Simulation summary

r2SCAN meta-GGA predicts that an O atom (bonded to 2 In, 1 Ga and 1 Zn; 4.00 Å from the defect) at interstitial H (charge -1; as H on metal; nearest metals Zn at 1.7 Å, In at 1.8 Å, Ga at 2.9 Å, Zn at 3.0 Å and In at 3.2 Å) in InGaZnO4 (amorphous) (remark: not checked against measurements; a learned potential made the glass; usually not the lowest form at this charge; includes a lasting rearrangement of the glass; without the cell's charged background, about 0.2 eV higher per unit of positive charge; with the core hole its sign may differ) has an initial-state O 1s binding-energy shift (relative to its element's mean in the defect-free film) of 0.02 eV and an initial-state O 1s binding-energy shift (relative to the same atom without the defect) of -0.04 eV. r2SCAN ΔSCF on r2SCAN+rVV10 geometries gives an O atom (bonded to C, and to Al of the surface) of intact adsorbed HCOOH on a-Al2O3 (7.2 F/nm²) (coverage 0.90 per nm²) (remark: not checked against measurements; one small patch, and a learned potential made the glass; the surface is metastable, as it has a lower form) a core-level O 1s binding-energy shift (relative to O bonded to C in gaseous HCOOH) of 1.61 eV, an initial-state part of the O 1s shift (relative to O bonded to C in gaseous HCOOH) of 2.68 eV and a final-state (screening) part of the O 1s shift (relative to O bonded to C in gaseous HCOOH) of -1.07 eV. PBEsol on r2SCAN+rVV10 geometries predicts that La in place of Hf at the 180° domain wall on (100) in polar orthorhombic (Pca21) HfO2 (with the tetragonal pattern kept and the polar layers in register, charge -1, defect at (0, 0, 0) of the non-polar parent's cell, one defect per 51 Å² of wall, wall moving with oxygen staying in its cation tetrahedron) (remark: not checked against measurements; depends on the cell's width) has a barrier for the same area of wall without the defect of 0.321 eV. rev-vdW-DF2//r2SCAN+rVV10 gives the reaction [C2H3O2]* + HfCp2Me2 → Me* + [C2H3O2]Hf(C5H5)2Me (HfCp2Me2 = bis(cyclopentadienyl)dimethylhafnium) at a full inhibitor layer of acetic acid (bound by AcOH + NH2* → C2H3O2* + NH3; 4.3 per nm²) on amorphous Si3N4 with surface densities of 4.3 NH2 and 4.3 NH per nm² (1.16 nm² cell) (remark: not checked against measurements; its edge-sharing tetrahedra may be unusually reactive; one patch of a glass that a learned potential made; other bonds change too; the slab has a lower form) a reaction energy (from the separated reactants to the adsorbed products) of -1.26 eV and a reaction energy (from the separated reactants to the separated products) of -0.82 eV. r2SCAN meta-GGA predicts that an In atom (with a share of the trapped electrons; neighbours O at 2.14, 2.17, 2.28, 2.37 and 2.40 Å; nearest metal In at 2.81 Å; 2.97 Å from the defect) at interstitial H (charge -1; as a hydroxyl; nearest metals Zn at 2.3 Å, Zn at 2.4 Å, Ga at 2.5 Å, In at 2.7 Å and In at 3.0 Å) in amorphous 1:2:1 indium-gallium-zinc oxide (remark: not checked against measurements; a learned potential made the glass; metals trap two of the electrons, and in HSE06 such forms are almost never as stable as charge +1; without the cell's charged background, about 0.2 eV higher per unit of positive charge; with the core hole its sign may differ) has an initial-state In 1s binding-energy shift (relative to its element's mean in the defect-free film) of -0.05 eV and an initial-state In 1s binding-energy shift (relative to the same atom without the defect) of -0.12 eV. rev-vdW-DF2 predicts that the reaction TiI2* → TiI* + I* on Si-terminated C49-TiSi2(021) (axes a < c < b) has a Ti-I distance in the transition state (breaking bond) of 2.97 Å, a magnitude of the transition state's imaginary frequency (rigid slab) of 9 cm-1, a net Bader charge on the adsorbate in the transition state of 0.30 e and a zero-point correction to the forward barrier of -0.01 eV. transition-state theory on rev-vdW-DF2//r2SCAN+rVV10 gives tricarbonyl(cycloheptatriene)molybdenum adsorbed on a full inhibitor layer of trimethoxy(propyl)silane (bound by Si(nPr)(OMe)3 → SiC5H13O2* + CH2O* + ½ H2; 2.0 per nm²), less one molecule per cell, on bare W(110) surface (1.48 nm² cell, gas at 10 Pa) (remark: not checked against measurements; the adsorbed molecule has taken so much charge that it has all but reacted; the reference layer relaxed to a lower form; with estimated vibrations) a log10 of the equilibrium fractional coverage by the intact molecule, ignoring reactions (250 °C) of 0.0. r2SCAN+rVV10 gives the etch step XeF2(g) → 2 F (each on 1 Ti) + Xe (on 1 Ti) (XeF2 breaking its Xe-F bond) on pristine TiC(100) surface (1.21 nm² cell) (remark: not checked against measurements) a reaction energy (from the separated reactants to the product) of -5.27 eV. binary-encounter-Bethe (BEB) theory on Hartree-Fock orbitals with an ωB97M-V threshold gives gaseous Sc(OMe) (name: methoxoscandium) (remark: not checked against measurements; its ionization threshold is unsure; Hartree-Fock's electronic state may differ from DFT's) a total electron-impact ionization cross section at 50 eV of 9.41 Å², a total electron-impact ionization cross section at 70 eV of 9.44 Å², a total electron-impact ionization cross section at 100 eV of 8.90 Å², a total electron-impact ionization cross section at 200 eV of 6.90 Å², a total electron-impact ionization cross section at 500 eV of 4.02 Å² and a total electron-impact ionization cross section at 1000 eV of 2.44 Å². PBEsol ΔSCF on r2SCAN+rVV10 geometries predicts that a Cl atom (in AlCl2; bonded to Al) of reacted AlMeCl2 (split into AlCl2 (on Ni and Si) and CH3 (on Si)) on clean NiSi(010) slab (Miller indices referred to the Pnma cell with b shortest) (coverage 0.89 per nm²) (remark: not checked against measurements; the thin slab distorts; the surface is metastable, as it has a lower form; other products may be lower) has a core-level Cl 2p3/2 binding-energy shift (relative to Cl bonded to Al in gaseous AlMeCl2, after adding the adsorbate-free surface's work function) of -2.74 eV. HSE06 hybrid DFT predicts that interstitial H near the interface of amorphous HfO2 on amorphous InGaZn4O7 (3.4 Å into the amorphous InGaZn4O7 from interface 1, bonded to 1 O at charge +1, bonded to 2 Zn at charge -1) (remark: one site in one model; a charge may be bound only by the small cell; this method missed its lab check) has an effective correlation energy U (charge 0) of -4.05 eV. optB88-vdW//r2SCAN+rVV10 gives the reaction Hf(NMe2)4 → C8H23HfN4* + H* (by C-H scission; Hf(NMe2)4 = tetrakis(dimethylamido)hafnium) at a full inhibitor layer of bis(dimethylamino)dimethylsilane (bound by SiMe2(NMe2)2 → SiC6H17N2* + ½ H2; 2.0 per nm²) on bare Mo(110) surface (1.54 nm² cell) (remark: not checked against measurements; an unconfirmed saddle; the inhibitors move aside, over an unknown barrier) a transition-state energy (relative to the separated reactants) of 0.83 eV, an activation barrier (from the adsorbed state) of 1.69 eV and a shift of the transition-state energy by the inhibitor (inhibited less uninhibited surface, each at its best site) of 3.61 eV. RPBE + transition-state theory with r2SCAN vibrations predicts that hexagonal Zr4Al3 [P6/mmm] (0.2 at.% excess Al) (remark: the same calculation in r2SCAN missed its lab check on diffusion in compounds; leaves out a mechanism that could be faster; a lower path may exist) has a Arrhenius activation energy at 300 °C of the net-transport (not tracer) diffusivity of Zr (along c) of 1.68 eV, a log10 of the net-transport (not tracer) diffusivity of Zr in cm²/s at 100 °C (along c) of -26.0, a log10 of the net-transport (not tracer) diffusivity of Zr in cm²/s at 300 °C (along c) of -18.1 and a log10 of the net-transport (not tracer) diffusivity of Zr in cm²/s at 400 °C (along c) of -15.9. transition-state theory on r2SCAN+rVV10 gives the reaction HfCl4 → HfCl3* + Cl* at a full inhibitor layer of N,N-dimethylaniline (bound by PhNMe2 → C8H10N* + ½ H2; 1.9 per nm²), less one molecule per cell, on bare Ru(0001) (1.57 nm² cell, gas at 10 Pa) (remark: not checked against measurements; from a constrained structure, not a true saddle; the product can fall back, so it assumes a further step that takes 1 s; with estimated vibrations) a log10 of the net rate per site in s⁻¹, ignoring competing reactions (150 °C) of -0.7, a log10 of the net rate per site in s⁻¹, ignoring competing reactions (250 °C) of -0.5 and a log10 of the net rate per site in s⁻¹, ignoring competing reactions (350 °C) of -0.3. PBE0-D3(BJ)//ωB97X-D3(BJ) predicts that gaseous SiEtF (name: ethylfluorosilicon) (remark: this method's mean absolute error is over its lab check's limit) has an adiabatic electron affinity of 0.58 eV. r2SCAN + a Boltzmann-Landauer line model predicts that a polycrystalline fcc Al interconnect with a 1 nm non-conducting liner (trench twice as deep as wide, 295 K, diffuse walls, grain length a third of the conductor's width) (remark: not checked against measurements; some of the line model's inputs missed their lab checks) has a resistance per length (12 nm wide trench) of 760 Ω/μm. rev-vdW-DF2 gives CH3CHI* → CH3CH* + I* on Cu(111) (remark: not checked against measurements) a reaction energy (each species adsorbed separately) of -0.70 eV. r2SCAN meta-GGA predicts that a substitutional yttrium impurity at the titanium site in rutile (TiO2) has a Bader charge of the Y atom (defect charge +1) of 2.27 e and a Bader charge of the Y atom (defect charge -1) of 2.24 e. r2SCAN+SOC predicts that hexagonal YRe2 [P63/mmc] (r2SCAN structure) has a product ρλ of resistivity and mean free path (constant mean free path, along a) of 16.0 ×10⁻¹⁶ Ω m², a product ρλ of resistivity and mean free path (constant mean free path, along c) of 13.3 ×10⁻¹⁶ Ω m² and a product ρλ of resistivity and mean free path (constant mean free path, from the conductivity's mean over directions) of 15.0 ×10⁻¹⁶ Ω m². r2SCAN meta-GGA gives O interstitial in amorphous In2O3 (at a site where it rests at charge 0 as a peroxide ion, with O bonded to In at 2.15 Å, In at 2.40 Å, and O bonded to In at 2.20 Å, In at 2.23 Å, In at 2.26 Å, Fermi level at the conduction band minimum, against ½O2) (remark: a learned potential made the glass; not checked against measurements, and a related check on crystals missed; a single hole may be bound too weakly; one site in one model) a formation energy (charge -1) of 0.77 eV. ωB97M-V//ωB97X-D3(BJ) gives the ligand-exchange pathway from Rh(CH2CHCH2)3 + SiH2I2 to Rh(CH2CHCH2)2I + SiH2ICH2CHCH2 in the gas phase (remark: not checked against measurements) an activation enthalpy at 298 K (from separated reactants, singlet path) of 19.0 kJ/mol. RPBE gives regular hafnium-oxygen bond near the interface of amorphous HfO2 on amorphous InGaZnO4 (2.3 Å into the amorphous HfO2 from interface 1, total charge 0, reaction: Hf-O + H2 → Hf-H + H-O) (remark: one path at one site in one model; not checked against measurements) an energy of the initial state relative to the neutral site alone and H2 in the gas of 1.92 eV, an energy of the transition state relative to the neutral site alone and H2 in the gas of 2.28 eV and an energy of the final state relative to the neutral site alone and H2 in the gas of 1.98 eV. r2SCAN meta-GGA predicts that wurtzite AlN with Ca on 8.33% of the cation sites and Sn on 8.33% of the cation sites (stress-free, one quasi-random Al40Ca4Sn4N48 cell) has a longitudinal sound speed along c at open circuit of 9.61 km/s. HSE06 hybrid DFT gives an O atom (bonded to 2 Si at 1.60 to 1.62 Å with an angle of 138°; 4.1 Å into the amorphous SiO2 from the interface) in a stack of SiO2 on Si(110) (model 2) (remark: one small model of the interface) an intrinsic-atomic-orbital (IAO) charge of O (ground state) of -0.93 e.